First-principles data

At the DFT (r2SCAN) level, CaF6Rb2Zn [Fm-3m, no. 225] shows a calculated widest DOS gap near the Fermi level EF of 6.376 eV and a calculated energy gap between occupied and unoccupied states of 6.376 eV.
According to HSE12, a neutral tellurium interstitial (Te_i) in BeHg6Te7 [R3, no. 146] (supercell size: 28 atoms) has a calculated widest DOS gap near the Fermi level EF of 1.254 eV and a calculated energy gap between occupied and unoccupied states of 1.254 eV.
In the lab, undoped O2Pb (β, P42/mnm) shows an optical gap of 1.7 eV. At the hybrid DFT (HSE06) level, a hydrogen atom occupying an oxygen lattice site (H_O) in rutile O2Pb (1 out of 16) shows a calculated widest DOS gap near the Fermi level EF of 0.744 eV and a calculated energy gap between occupied and unoccupied states of 0.000 eV.
Measurements on undoped In2S3 (β, I41/amd) find a band gap of 2.1 eV (indirect). According to DFT (r2SCAN), Sb substituting for S in In2S3 [R-3c] (1 in 24) has a calculated widest DOS gap near the Fermi level EF of 0.349 eV and a calculated energy gap between occupied and unoccupied states of 0.349 eV.
According to hybrid DFT (HSE06), a neutral Te-on-Ge antisite in Ca2SnGeTe4 [P2/m] (32-atom cell) has a calculated widest DOS gap near the Fermi level EF of 0.933 eV and a calculated energy gap between occupied and unoccupied states of 0.933 eV.
According to DD-r²SCANH, S substituting for O (next to 1 Ge, 1 Hf and 1 Si) in HfGeSi2O8 [Cmm2] (1 in 16) has a calculated widest DOS gap near the Fermi level EF of 5.532 eV and a calculated energy gap between occupied and unoccupied states of 5.532 eV.
At the DFT (PBEsol) level, Na substituting for Ag (site 2 of 2) in Ag2ZnSiO4 [Pc] (1 in 8) shows a calculated widest DOS gap near the Fermi level EF of 0.614 eV and a calculated energy gap between occupied and unoccupied states of 0.614 eV.
At the DFT (r2SCAN) level, a lead atom occupying a silver lattice site (Pb_Ag) in AgNO3 [P2_12_12, no. 18] (1 out of 8) shows a calculated widest DOS gap near the Fermi level EF of 2.101 eV and a calculated energy gap between occupied and unoccupied states of 0.000 eV.
At the DD-PBE0 level, RbCuO [I4/mmm] shows a calculated widest DOS gap near the Fermi level EF of 3.754 eV and a calculated energy gap between occupied and unoccupied states of 3.754 eV.
According to hybrid DFT (HSE06), a neutral vacant sulfur site (Va_S) (site 5 of 8) in Cd4MgS8Zn3 [Cm, no. 8] (supercell size: 32 atoms) has a calculated widest DOS gap near the Fermi level EF of 2.446 eV and a calculated energy gap between occupied and unoccupied states of 2.446 eV.
At the GW (G0W0@HSE06) level, Se substituting for Ni in Ni2GeO4 [Fd-3m] (1 in 8) shows a calculated widest DOS gap near the Fermi level EF of 2.977 eV and a calculated energy gap between occupied and unoccupied states of 2.977 eV.
At the DFT (r2SCAN) level, Fr2H4Mg [I4/mmm, no. 139] shows a calculated widest DOS gap near the Fermi level EF of 3.261 eV and a calculated energy gap between occupied and unoccupied states of 3.261 eV.